harmonic transition-state theory on rev-vdW-DF2 run on reaction MoHCp2* → MoCp2* + H* on Si-terminated Mo5Si3(110) (remark: this method missed its lab check on barriers) finished: log10 of the forward rate coefficient in s⁻¹ at 200 °C = 7.6, log10 of the forward rate coefficient in s⁻¹ at 300 °C = 8.6, log10 of the forward rate coefficient in s⁻¹ at 400 °C = 9.3, log10 of the reverse rate constant in s⁻¹ at 300 °C, per site at unit coverages = 3.5
harmonic transition-state theory on optB88-vdW//rev-vdW-DF2 run on TaCl5(ads) → TaCl4(ads) + Cl(ads) on Al3Ta(110) (Al termination, Ta precoverage 17.9 nm⁻²), 1.4 nm² of surface per periodic cell (remark: the same calculation in rev-vdW-DF2 missed its lab check on clean surfaces' barriers; an adsorbed state may be short-lived; it may split as it lands; may be too fast, as any rise to the separated fragments isn't counted; further bonds break past the saddle) finished: log10 of the forward rate coefficient in s⁻¹ at 200 °C = 12.3, log10 of the forward rate coefficient in s⁻¹ at 300 °C = 12.4, log10 of the forward rate coefficient in s⁻¹ at 400 °C = 12.4
harmonic transition-state theory on optB88-vdW//rev-vdW-DF2 run on the reaction Ru(EtCp)2* → Ru(EtCp)* + (EtCp)* on Ru(10-15) precovered with 1.2 (EtCp) per nm², 1.69 nm² cell (remark: the same calculation in rev-vdW-DF2 missed its lab check on clean surfaces' barriers; an adsorbate's ring lies on the surface, and has nearly left its metal; an adsorbed state may be short-lived; the barrier may be far too high, as the path may not begin at the reactant's lowest pose; may be too fast, as any rise to the separated fragments isn't counted) finished: log10 of the forward rate coefficient in s⁻¹ at 200 °C = 9.3, log10 of the forward rate coefficient in s⁻¹ at 300 °C = 9.9, log10 of the forward rate coefficient in s⁻¹ at 400 °C = 10.4
harmonic transition-state theory on optB88-vdW//rev-vdW-DF2 run on the reaction Ni(dmap)2* → Ni(CH3N(CH3)CH2C(CH3)O)(dmap)* + H* on Ni/Si-terminated NiSi(111), dmap: 1-dimethylamino-2-propoxide (remark: the same calculation in rev-vdW-DF2 missed its lab check on barriers) finished: log10 of the forward rate coefficient in s⁻¹ at 200 °C = -6.7, log10 of the forward rate coefficient in s⁻¹ at 300 °C = -3.4, log10 of the forward rate coefficient in s⁻¹ at 400 °C = -1.0, log10 of the reverse rate constant in s⁻¹ at 300 °C, per site at unit coverages = 1.3
harmonic transition-state theory on rev-vdW-DF2 run on dissociative step H2* → 2 H* on the Rh(211) slab precovered to 2.2 hfac nm⁻², 1.78 nm² cell, hfac: hexafluoroacetylacetonate (remark: this method missed its lab check on clean surfaces' barriers; it may split as it lands; the search may have missed a lower arrangement of the layer) finished: log10 of the forward rate coefficient in s⁻¹ at 200 °C = 13.0, log10 of the forward rate coefficient in s⁻¹ at 300 °C = 13.1, log10 of the forward rate coefficient in s⁻¹ at 400 °C = 13.1
harmonic transition-state theory on RPBE//rev-vdW-DF2 run on elementary step CCOH* → CCO* + H* at the Al/Ru-terminated (110) surface of RuAl finished: log10 of the forward rate coefficient in s⁻¹ at 200 °C = 3.5, log10 of the forward rate coefficient in s⁻¹ at 300 °C = 5.1, log10 of the forward rate coefficient in s⁻¹ at 400 °C = 6.2, log10 of the reverse rate constant in s⁻¹ at 300 °C, per site at unit coverages = -3.1
harmonic transition-state theory on rev-vdW-DF2 run on reaction Ti(CH3CH(CH2)O)(CH3CH(CH3)O)* → Ti(CH3CH(CH3)O)* + CH3CH(CH2)O* on Si/Ti-terminated Ti5Si3(0001) (remark: this method missed its lab check on barriers; the program warned about an electronic state) finished: log10 of the forward rate coefficient in s⁻¹ at 200 °C = -3.7, log10 of the forward rate coefficient in s⁻¹ at 300 °C = -0.7, log10 of the forward rate coefficient in s⁻¹ at 400 °C = 1.4, log10 of the reverse rate constant in s⁻¹ at 300 °C, per site at unit coverages = 3.2
harmonic transition-state theory on r2SCAN+rVV10//rev-vdW-DF2 run on CH3CH2OH* dissociation to CH3CHOH* + H* on CH2CHCH2/Mo(110) with 2.7 CH2CHCH2 species/nm², 1.12 nm² of surface per periodic cell (remark: the same calculation in rev-vdW-DF2 missed its lab check on clean surfaces' barriers) finished: log10 of the forward rate coefficient in s⁻¹ at 200 °C = 7.0, log10 of the forward rate coefficient in s⁻¹ at 300 °C = 8.0, log10 of the forward rate coefficient in s⁻¹ at 400 °C = 8.7, log10 of the reverse rate constant in s⁻¹ at 300 °C, per site at unit coverages = 3.7
harmonic transition-state theory on optB88-vdW//rev-vdW-DF2 run on the reaction AlH3(N(CH3)3)* → AlH3* + N(CH3)3* on Al-terminated θ-CuAl2(001) precovered with 6.2 I per nm², 1.46 nm² cell (remark: the same calculation in rev-vdW-DF2 missed its lab check on clean surfaces' barriers; the layer rearranges into a higher form than its reference, and a lower one may exist; the surface itself rearranges; no saddle, and the path may rise further; may be too fast, as any rise to the separated fragments isn't counted) finished: log10 of the forward rate coefficient in s⁻¹ at 200 °C = 4.1, log10 of the forward rate coefficient in s⁻¹ at 300 °C = 5.8, log10 of the forward rate coefficient in s⁻¹ at 400 °C = 7.0
harmonic transition-state theory on optB88-vdW//rev-vdW-DF2 run on reaction CoCl2* + SiCl3* → CoCl* + SiCl4* on the Co/Si-terminated CoSi2(110) surface (remark: the same calculation in rev-vdW-DF2 missed its lab check on barriers; the saddle is only one stage's, and another may be higher; a much lower path may exist; DFT didn't follow the whole path) finished: log10 of the forward rate constant in site⁻¹ s⁻¹ at 200 °C and unit coverages = -8.6, log10 of the forward rate constant in site⁻¹ s⁻¹ at 300 °C and unit coverages = -4.8, log10 of the forward rate constant in site⁻¹ s⁻¹ at 400 °C and unit coverages = -2.1, log10 of the reverse rate constant in s⁻¹ at 300 °C, per site at unit coverages = -3.7
harmonic transition-state theory on RPBE//rev-vdW-DF2 run on the reaction ZrHCpCl2* → ZrCpCl2* + H* on Al-terminated D023-ZrAl3(110) finished: log10 of the forward rate coefficient in s⁻¹ at 200 °C = 9.0, log10 of the forward rate coefficient in s⁻¹ at 300 °C = 9.8, log10 of the forward rate coefficient in s⁻¹ at 400 °C = 10.3, log10 of the reverse rate constant in s⁻¹ at 300 °C, per site at unit coverages = 10.2
harmonic transition-state theory on rev-vdW-DF2 run on surface reaction SiH3Cl* → SiH3* + Cl* on the silicon-terminated (111) face of C54-phase TiSi2 at an initial CH3 coverage of 10.3 per nm², 1.36 nm² of surface per periodic cell (remark: this method missed its lab check on clean surfaces' barriers; the surface itself rearranges; the layer rearranges into a lower form than its reference; the layer has a lower arrangement that the search missed; counts from the reactant's rearranged layer; the top may be too high, as its layer is in a higher form than the reactant's; may include a further rebuilding of the surface; the barrier may be too low, as DFT didn't follow the whole path) finished: log10 of the forward rate coefficient in s⁻¹ at 200 °C = -15.7, log10 of the forward rate coefficient in s⁻¹ at 300 °C = -11.2, log10 of the forward rate coefficient in s⁻¹ at 400 °C = -8.0